Simulation summary

Na3Li(SO4)2·6H2O (R3c) by BEEF-vdW → formation enthalpy -1.34 eV per atom